Simulation summary

Task: estimate the r2SCAN molecular dynamics result for the recoil ejection of SiF from the surface of surface formed when 6.8 F atoms per nm² are added to clean Si(100) with p(2×2) dimer buckling (8.498 eV center-of-mass recoil of SiF along the outward normal, with its Si atom 1.51 Å below the highest atom and 3 Si-Si bonds to the substrate, cell area 1.18 nm², T = 0 K, one trajectory).
Answer: magnetization integrated over the atomic spheres of the SiF at 102.99 fs 0.15 μB and magnetization integrated over the atomic spheres of the SiF at 125.84 fs 0.19 μB

Task: estimate the r2SCAN molecular dynamics result for the recoil ejection of SiF from the surface of α-cristobalite SiO2(101) with 4.9 F per nm² (kick along the outward normal to the group SiF as a whole, which has 3 Si-O bonds to the surface and whose Si lies 1.45 Å below the highest atom, 1.63 nm² cell at 0 K, one trajectory after a recoil of 24.24 eV).
Answer: magnetization integrated over the atomic spheres of the SiF at 61 fs 0.00 μB, magnetization integrated over the atomic spheres of the SiF at 74.42 fs 0.11 μB and magnetization integrated over the atomic spheres of the SiF at 89.19 fs 0.18 μB